Compound & Symmetry & Case & Functional & Remark & Result \\
\hline
Rh self-diffusion along the coincidence interface of Rh(111) with N-terminated wurtzite AlN(000-1) & - & 4:3 coincidence cell, rotation angle 30°, AlN strained by -0.1% and -0.1% & DFT (PBEsol) & the same calculation in r2SCAN missed its lab check; an idealized interface; may depend on the cell's width & migration energy of the Rh self-interstitial atom (SIA) in the [$\bar{1}$01] direction 0.12 eV; migration energy of the Rh self-interstitial atom (SIA) in the [1$\bar{2}$1] direction 0.12 eV \\
a-Si$_{3}$N$_{4}$ with 4.3 NH$_{2}$ sites/nm² and 4.3 NH sites/nm² & - & band of the Si-N stretch of NH2 bonded to Si (mixed with the motion of the slab's own bonds; 6 modes per cell), lateral cell size 1.2 nm² & DFT (PBEsol) & one small patch, and a learned potential made the glass & average interatomic distance in the bonds that stretch 1.740 Å \\
thorium at the coincidence-lattice interface between the (111) face of Ir and the (001) face of TiN & - & A = 1.02 nm² per solute, coincidence lattice of 16:11 surface meshes, azimuthal rotation 4.3°, TiN strained by 3.6% and 0.3% & RPBE & the same calculation in r2SCAN missed its lab check; an idealized interface, with no sites tried inside the TiN & Rice-Wang ΔW$_{sep}$ per solute, solute retained on the cleaved TiN surface (< 0 embrittling) 2.96 eV \\
germanium & Fd$\bar{3}$m, No. 227 & ordered Sn-for-Ge substitution (1 per 16 Ge sites), charge-neutral Ge$_{15}$Sn cell with R3m symmetry, under [111] uniaxial tensile stress, remaining stresses zero & r2SCAN meta-GGA & - & Cauchy stress at 1% tensile strain 1.42 GPa; Cauchy stress at 2.5% tensile strain 3.44 GPa; Cauchy stress at 5% tensile strain 6.31 GPa; Cauchy stress at 7.5% tensile strain 8.84 GPa; Cauchy stress at 10% tensile strain 10.9 GPa; Cauchy stress at 12.5% tensile strain 12.5 GPa \\
Si$_{0.5}$Ge$_{0.5}$(100) with Si-bonded OH and Ge-bonded H on each dimer, placed on alternate sides of the row & - & recoil ejection of H from the surface, individual trajectory of hydrogen recoiling perpendicularly outward from 0.64 Å below the slab's highest atom, initial kinetic energy 3.315 eV, 1 H–Ge bond to the surface, 0 K, 1.22 nm² cell & r2SCAN molecular dynamics & - & m(H) within the atomic spheres at t = 2.26 fs 0.00 μ_B; m(H) within the atomic spheres at t = 5.22 fs 0.00 μ_B; m(H) within the atomic spheres at t = 9.55 fs 0.32 μ_B; m(H) within the atomic spheres at t = 15.58 fs 0.35 μ_B \\
t-ZrO$_{2}$ (101) slab in vacuum (P42/nmc, 6 cation layers) & - & indexed on a 3.6 × 3.6 × 5.2 Å cell, with 2 H2O taken up on each face, doped with 1 Ti for Zr per 45 Å² cell, dopants in the second cation layer & r2SCAN on r2SCAN+rVV10 geometries & not checked against measurements; sensitive to the arrangement of H & change in the vacuum level difference across the slab relative to the undoped slab (surface closer to the dopants minus surface farther away) 0.17 eV \\
silicon carbide & P6$_{3}$mc, No. 186 & (10$\bar{1}$4) cleavage, 4H polytype, cleaved between atomic layers 0.16 Å apart, giving one Si-terminated and one C-terminated surface & PBEsol on rescaled r2SCAN geometries & not checked against measurements; may be of another magnetic state & σ$_{max}$ of the rigid traction–separation curve (estimated at the r²SCAN peak position) 71.3 GPa \\
V_S–Cl complex near the a-Al$_{2}$O$_{3}$/1L-MoS$_{2}$ interface & - & 1.5 Å inside the MoS$_{2}$ monolayer, measured from interface 1 & r2SCAN+rVV10 & one site in one model; shallow levels aren't counted & lowest-energy charge state when the Fermi level lies at the monolayer MoS$_{2}$ valence-band edge 1 e; stable charge state with the Fermi level at the conduction band minimum of monolayer MoS$_{2}$ 0.00 e \\
gallium nitride & - & P$_\text{N}$–Ca$_\text{Ga}$ center, charge 0, spin 1/2, about C3v symmetry, nucleus: Ga with 4 N at 1.94 to 1.95 Å, 4.48 Å from the atom with the most spin, mean of 6 alike & DD-PBE0 on HSE06 geometries & - & nuclear quadrupole coupling constant (NQCC) of gallium-69 3.36 MHz; Voronoi spin population of the atom 0.002 electrons \\
aqueous cleavage of the Si-N bond of Si(SiH3)3-NHSiH3 (a cluster model of silicon-rich nitride) by water & - & associative reaction in pure water with 3 more waters included explicitly & ωB97M-V/SMD//B3LYP-D4 & this method missed its lab check & relative Gibbs energy of the pre-reactive complex (25 °C, separated reactants as zero) 22.3 kJ mol⁻¹; Gibbs energy of the addition intermediate at 25 °C measured from the isolated reactants 102.3 kJ mol⁻¹; Gibbs free energy of the product complex relative to the separated reactants at 25 °C -0.7 kJ mol⁻¹ \\
a-HfO$_{2}$/a-InGaZn$_{4}$O$_{7}$ stack & - & O atom (bonded to 3 Hf at 2.03 to 2.19 Å; 3.1 Å from the defect's centre; 3.4 Å into the amorphous HfO2 from the interface) at an O vacancy with added H (charge +3; 5.1 Å into the amorphous HfO2 from the interface) in a stack & HSE06 ΔSCF & atoms' shifts narrowly missed their lab check; one small model of the interface; includes a wider rearrangement of the stack; atoms move off their sites; the passivant doesn't stay bonded at the defect; the defect has rebonded away from its first site & O 1s XPS peak shift toward higher binding energy from the average position inside the amorphous HfO$_{2}$ before the defect is introduced 0.66 eV \\
α-quartz silica & P3$_{2}$21, No. 154 & Cu$_\text{i}$–B$_\text{Si}$ center, total magnetic moment 1 μB for q = -1 and 0 μB for q = -2, metastable configuration at q = -2 & DD-r2SCAN & one charge is never the lowest (negative U); such barriers missed their lab check, and real ones can be far lower & ΔE$_{b}$ for electron capture, q = -1 (classical, from potential energy curves along the configuration coordinate) 0.02 eV; Marcus barrier for electron capture in charge state -1 0.03 eV \\
anatase (titanium dioxide) & - & Co$_\text{Ti}$, charge -2, spin 3/2, about C2 symmetry, nucleus: Ti with 6 O at 1.83 to 2.00 Å, 3.76 Å from the atom with the most spin, mean of 2 alike & HSE06 hybrid DFT & not checked against measurements & ⁴⁷Ti QCC -23.3 MHz; EFG asymmetry parameter η 0.25 \\
F-decorated V_O near the interface between SiO$_{2}$ and GaN(1$\bar{1}$00) & - & within non-crystalline SiO$_{2}$, 0.7 Å from interface no. 1 & HSE06 hybrid DFT & one site in one model & net spin moment of the cell at charge +1 0.00 μ_B; d(F–Si), shortest bond of the F atom, q = +1 1.664 Å; IAO charge of the F atom, charge state +1 -0.44 e \\
Pd(111) at a terrace loading of 1.0 Br/nm² & - & etch step *PdBr + *Br → PdBr2(g) (the Pd is an adatom, and takes Br from the terrace), lateral cell area of 1.05 nm² & rev-vdW-DF2//r2SCAN+rVV10 & not checked against measurements; its electronic state is in doubt; the open-shell product is less sure & energy of the desorbed gaseous product relative to its adsorbed state 3.89 eV; desorption energy of the gaseous product from its lowest adsorbed form found 4.06 eV \\
gas-phase HCl activation by Ru(PF$_{3}$)$_{4}$ through oxidative addition to yield RuHCl(PF$_{3}$)$_{4}$ & - & - & ωB97M-V//ωB97X-D3(BJ) & - & Eckart tunneling correction factor for the highest transition state at 100 °C 1; Eckart tunneling correction factor for the highest transition state at 200 °C 1; Eckart tunneling correction factor for the highest transition state at 300 °C 1; Eckart tunneling correction factor for the highest transition state at 400 °C 1 \\
aluminum nitride & - & V$_\text{N}$–Si$_\text{Al}$ center, charge -1, spin 1/2, about Cs symmetry, nucleus: Al with 3 N at 2.00 to 2.01 Å, with the most spin & HSE06 hybrid DFT & the isotropic part lacks core polarization & smallest-magnitude principal value of the ²⁷Al hyperfine tensor 29.5 MHz; intermediate-magnitude principal component of A(²⁷Al) 43.9 MHz; ²⁷Al principal hyperfine constant A$_{ii}$ (largest in magnitude) 72.8 MHz \\
copper & Fm$\bar{3}$m, No. 225 & (100) cleavage through a layer of substitutional Y on Cu sites, Y coverage 3.92 atoms nm⁻² or 1 per 4 primitive 1×1 cells, no net cell charge, cleavage through a 1.79 Å interlayer gap & r2SCAN meta-GGA & not checked against measurements & change in work of separation per Y solute atom vs. the undoped crystal, without surface relaxation -0.74 eV; σ$_{max}$ of the rigid traction–separation curve 19.3 GPa; relative change in peak traction with respect to the pure crystal -18.2 % \\
amorphous mixed oxide of indium, gallium and zinc in the atomic proportions 1:4:1 & - & random atom, no defects & LAK ΔSCF on r2SCAN geometries & not checked against measurements; a learned potential made the glass & mean O 1s core-level binding-energy shift over the 3 sites bonded to 1 In, 2 Ga and 1 Zn (relative to the O mean in the defect-free film) 0.27 eV; mean O 1s core-level binding-energy shift over the 4 sites bonded to 1 In, 1 Ga and 1 Zn (relative to the O mean in the defect-free film) -0.53 eV; Zn 2p BE shift vs. the defect-free film's Zn mean (average of 16 sites) -0.04 eV; Zn 2p core-level binding energy shift relative to the Zn average in the defect-free film (minimum over 16 sites) -0.64 eV; maximum ΔE$_{B}$(Zn 2p) over 16 sites, referenced to the mean for Zn in the defect-free film 0.65 eV; 1σ scatter in ΔE$_{B}$(Zn 2p) over 16 sites 0.34 eV \\
interstitial H near the Ge(001)/HfO$_{2}$ interface & - & 3.8 Å into the amorphous HfO2 from interface 1, the upper (001) face of Ge against HfO2, bonded to 1 O at charge +1, bonded to 3 Hf at charge -1 & TASK & one site in one model; shallow levels aren't counted; includes a wider rearrangement of the stack; its depth differs with its charge & charge state stable for all Fermi levels in the Ge band gap 1 e \\
initially unpassivated niobium (110) surface with oxygen adsorbed to an areal density of 6.5 atoms/nm² & - & lateral cell area of 0.92 nm² & r2SCAN+rVV10 & - & total number of ruptured back bonds in the cell 0 \\
the reaction Ir(C2H4)2(acac)* → Ir(C2H4)(acac)* + C2H4* on Ir(211) precovered with 2.2 B per nm² & - & 1.82 nm² cell, acac: acetylacetonate & harmonic transition-state theory on optB88-vdW//rev-vdW-DF2 & the same calculation in rev-vdW-DF2 missed its lab check on clean surfaces' barriers; it may split as it lands; DFT didn't follow the whole path; may be too fast, as any rise to the separated fragments isn't counted & log10 k$_{f}$(200 °C) in s⁻¹ 11.4; log10 k$_{f}$(300 °C) in s⁻¹ 11.8; log10 k$_{f}$(400 °C) in s⁻¹ 12.0 \\
amorphous mixed oxide of indium, gallium and zinc in the atomic proportions 3:1:1 & - & In atom (bonded to 6 O; 2.81 Å from the defect) at interstitial H (charge -1; as a hydroxyl; nearest metals Ga at 2.4 Å, Zn at 2.5 Å, In at 2.6 Å, In at 2.8 Å and In at 2.9 Å) & LAK on r2SCAN geometries & such values missed their lab check, which had only other elements; a learned potential made the glass; it may ionize in a larger cell; metals trap two of the electrons, and in HSE06 such forms are almost never as stable as charge +1; includes a lasting rearrangement of the glass & ¹¹⁵In C_Q -209 MHz \\
C-type yttrium oxide & - & O$_\text{i}$, total magnetic moment 0 μB for q = 0 and 1 μB for q = -1, metastable configuration at q = 0 & DD-r2SCAN & a lower electronic state was found; one charge is never the lowest (negative U); from an extrapolated curve; such values missed their lab check & relaxation energy in charge state -1, from the equilibrium geometry of charge state 0 4.92 eV \\